Simulation summary

With PET-OMat-S (machine-learned potential), we obtain for pyrite-type CdSe2 in Pa-3 (+1% biaxial strain in the (001) plane) a volume of 26.0 Å³ per atom.

With DFT (PBE), we obtain for GeSi2 in I-4m2 (-2% strain applied along the [001] axis) a volume of 21.2 Å³ per atom.

Calculations on B2 PdAl (pressure: 10 GPa) with revPBE yield a volume of 13.9 Å³ per atom.

With MACE-MPA-0 (machine-learned potential), we obtain for MnFe3 in Pm-3m (+0.5% equibiaxial strain in (001)) a volume of 11.0 Å³ per atom.